Computed values

## In₄Al₃GaO₁₂ [R3, rhombohedral]
PBE+D3 results
remark: doubtful: it includes the strain energy of another functional's geometry
energy of mixing ΔE_mix (reference states: InAlO₃ and InGaO₃, both in space group R3c): 3.998 meV per atom